| compound | space group | theory | cell volume per atom [Å^3/atom] |
|---|---|---|---|
| CuSe<sub>3</sub> | P4/mmm | PBE+D3(BJ) | 20.9 |